Computed values

Within r2SCAN+rVV10, KTiIO6 (space group No. 149) is found to have a density of 3.83 g/cm³, an energy above competing phases of 15 meV/atom and a cohesive energy of 4.41 eV/atom.
Within r2SCAN, ordered Ga0.2Al0.8N (space group No. 156) is found to have a magnetic moment of 0.00 μB per atom.
Within PBE, Rb2C6H (space group R-3m) is found to have a volume of 16.5 Å³ per atom.
Within r2SCAN, vanadia (V2O5) (space group No. 15) is found to have an electronic permittivity of 7.90. When V2O5 (Pmmn) is measured, the electronic permittivity is 4.
Within PBE, Li3Ga (space group No. 221) is found to have a density of 2.26 g/cm³, an energy above competing phases of 63 meV/atom, a cohesive energy of 2.03 eV/atom and a states at Fermi level of 0.44 per eV per atom.
BiPdSe (space group No. 198) was studied in r2SCAN, where its formation energy equals -0.41 eV per atom.
Within PBEsol, Ta5Mo2Re (space group No. 123) is found to have a phonon-limited resistivity at 300 K along the best direction of 5.18 μΩ cm, a ratio of the highest to the lowest resistivity by direction of 2.37 and a resistivity at 300 K of a square wire 8 nm wide of 13.4 μΩ cm.
RhPtBe2 (space group No. 225) was studied in r2SCAN, where its magnetic moment equals 0.00 μB per atom.
Within r2SCAN, LuSiS (space group No. 129) is found to have a formation energy of -1.38 eV per atom.
Within r2SCAN, PtInAl (space group No. 216) is found to have a width of the hyperbolic range of photon energy of 0.00 eV, a chroma C* of 46, a lightness L* of 92, a redness a* of -9, a yellowness b* of 45 and a least plasma energy over polarisations of 8.11 eV.
Within r2SCAN with independent particles and r2SCAN's gap, at long wavelengths, BaAlSiH (space group P3m1) is found to have a long-wave birefringence by independent particles of 0.306 and a long-wave refractive index by independent particles of 3.52.
Li2Ni12P7 (space group P-6) was studied in r2SCAN, from the optical spectrum, where its plasma energy of the free electrons equals 2.76 eV.
Within HSE06, tritin octafluoride (Sn3F8) (space group No. 12) is found to have a theoretical least direct gap of 4.83 eV.
ordered Hf0.5Zr0.5H (space group No. 47) was studied in r2SCAN, where its density equals 8.85 g/cm³, its energy above competing phases equals 8 meV/atom, its cohesive energy equals 4.65 eV/atom and its states at Fermi level equals 0.38 per eV per atom.
CsScO2 (space group No. 160) was studied in PBEsol, of the electrons alone, where its refractive index equals 2.161 and its birefringence equals 0.072.
bismuth telluride chloride (BiTeCl) (space group No. 186) was studied in r2SCAN+rVV10, where its static dielectric constant equals 24.1.